Simulation summary

Q: What does DFT (r2SCAN) give for an interstitial potassium atom in cadmium zinc oxide (Cd4ZnO5) [R3m, rhombohedral]?
A: The partial atomic volume of a single added K atom is 25.0 Å³ and the difference in total cell magnetic moment (with minus without one interstitial K atom) is 0.00 μ_B.

Task: estimate the DFT (r2SCAN) result for interstitial K in Mg2InSbN4 [Pmn21].
Answer: partial atomic volume of a single added K atom 27.2 Å³ and difference in total cell magnetic moment (with minus without one interstitial K atom) 0.00 μ_B